Calculated properties

| formula | symmetry | system | method | shortest Ba–O separation, defect charge +3 [Å] | off-center displacement of Ba (charge state +3) [Å] | shortest Ba–O separation, defect charge +1 [Å] | off-center displacement of Ba (charge state +1) [Å] | shortest Ba–O separation, defect charge -1 [Å] | off-center displacement of Ba (charge state -1) [Å] |
|---|---|---|---|---|---|---|---|---|---|
| ferroelectric lithium metaniobate | R3c, rhombohedral | Ba-on-Nb substitution (Ba$_{Nb}$) | DD-RSH-CAM | 2.55 | 0.33 | 2.40 | 0.40 | 2.41 | 0.56 |